Calculated properties

SiGeO4 in C2, monoclinic | DFT (PBEsol) (remark: doubtful: the cell and its end members may not have kept one structure) | excess enthalpy over a mechanical mixture of Ibam SiO2 and Ibam GeO2 8.615 meV per atom
Si2GeO6 in Ima2, orthorhombic | MACE-MPA-0 (machine-learned potential) (remark: doubtful: the cell and its end members may not have kept one structure) | excess enthalpy over a mechanical mixture of Ibam SiO2 and Ibam GeO2 2.282 meV per atom